ordered W0.75Mo0.25Si2 (#71), neutral Si vacancy (V_Si) (site 3 of 3), 36-atom cell | DFT-PBE | average nearest-neighbor outward relaxation at the defect site -0.034 Å | largest host-atom relaxation distance 0.143 Å
indium gallium oxide InGaO3 (#148), (0001)-oriented surface, 18.8 Å film | DFT-PBEsol | EA 4.51 eV
ordered InP0.6As0.4(010) surface (#8), 8.6 Å film | DFT-PBE | EA 4.07 eV
stannic oxide, slab cut parallel to the (001) plane, about 8 Å thick, with V for the outermost Sn | DFT-HSE06 | EA 4.24 eV
cadmium selenide, slab cut parallel to the (10-10) plane, about 11 Å thick | DFT-PBE | calculated VBM–CBM gap 1.24 eV
SiC (Cm), Sb substituting for Si (site 4 of 6), 16.7% Sb | DFT-PBE | calculated highest occupied to lowest unoccupied eigenvalue gap 0.000 eV
beta-germanium(IV) nitride(0001) surface (#176), 7.7 Å film | DFT (LDA) | IP 6.19 eV
potassium strontium phosphide K5Sr2P3 (#139) | MACE-MPA-0+D3(BJ) (machine-learned potential) | modulus of rigidity (Hill average) 15.03 GPa | aggregate Young's modulus Y (VRH) 37.55 GPa | C11 45.31 GPa | C12 17.84 GPa | C13 14.51 GPa | C33 40.82 GPa
D03 Fe3Ni | DFT-r2SCAN | bulk modulus B_0 189 GPa
TaMoTe4 (P-6m2), neutral Te-on-Mo antisite, 24-atom cell | rev-vdW-DF2 (remark: doubtful) | density of electronic states g(E) within roughly 0.4 eV on either side of the Fermi level 0.693 states/eV per atom
magnesium sulphide (#186), Ag incorporated on the Mg sublattice (Ag_Mg) (site 1 of 2), 1 in 16 | DFT (LDA) (remark: doubtful: the moment doesn't fit the electron count, so bands are partly filled on this k-mesh) | net spin magnetisation per cell 0.825 μ_B | largest local spin magnetic moment μ_spin 0.174 μ_B
α-nickel monosulfide | PET-OMat-S (machine-learned potential) | formation energy per atom -0.28 eV per atom [experiment: formation enthalpy -92.8 kJ/mol, or -0.481 eV/atom (NiAs type, 298 K)]
Hf-Tl-Sn compound Hf4TlSn2 (#65) | PET-OMat-S (machine-learned potential) | V/N 22.4 Å³ per atom
sodium indium cobalt oxide Na3In2CoO6 (#12), (010)-oriented surface, 4.7 Å film | PBEsol+U (remark: doubtful: it includes the strain energy of another functional's geometry) | surface energy 1.40 J/m²
Ti-Al compound Ti2Al5 (#166), Si incorporated on the Al sublattice (Si_Al) (site 1 of 3), 20% Si | TPSS | density of electronic states g(E) within roughly 0.4 eV on either side of the Fermi level 0.667 states/eV per atom
ordered W0.5Mo0.5O3 (#99), vanadium incorporated on the W sublattice, 1 in 4 | DFT-PBE | lattice parameter a 5.296 Å | unit-cell edge length c 4.128 Å | avg. dopant–NN distance (5 neighbors) 1.834 Å | atomic volume change ΔΩ/Ω_0 0.180 %
ordered Mg0.125Cd0.375Zn0.5O (#8) | DFT-PBEsol | formation energy per atom -1.43 eV per atom
AlInN2 (P4/mmm), (110) surface, 4.4 Å film | DFT-PBEsol | calculated lowest direct bandgap 1.604 eV [experiment: Al0.5In0.5N (alloy, wurtzite, P63mc): optical gap 2.56 eV (film, sputtered on sapphire, degenerate n-type 10^20-10^21 cm-3, Burstein-Moss shifted)]
hafnium zirconium titanium nitride HfZrTiN3 (#156), P incorporated on the N sublattice (P_N) (next to 3 Hf and 3 Zr), 8.33% P | DFT-r2SCAN | lattice parameter a 3.207 Å | unit-cell edge length c 7.806 Å | avg. dopant–NN distance (6 neighbors) 2.424 Å | atomic volume change ΔΩ/Ω_0 4.628 %
gallium aluminum arsenide GaAl5As6 (#156), Si incorporated on the Ga sublattice (Si_Ga), 1 in 4 | DFT-PBEsol | lattice parameter a 4.014 Å | unit-cell edge length c 19.74 Å | avg. dopant–NN distance (4 neighbors) 2.409 Å | atomic volume change ΔΩ/Ω_0 -0.113 %
ordered Al0.25Ga0.75Sb (#215) | revPBE | alloy formation enthalpy from the F-43m parent compounds GaSb and AlSb 2.777 meV/atom
indium(I) iodide, atomically thin sheet | DFT-PBE | EA 2.74 eV
Ti3ZrO8 (P-42m) | MS2 | V/N 10.1 Å³ per atom
BaZrFe4P4 (C2/m), (010) surface, 3.8 Å film | DFT-PBEsol (remark: doubtful) | density of electronic states g(E) within roughly 0.2 eV on either side of the Fermi level 1.552 states/eV per atom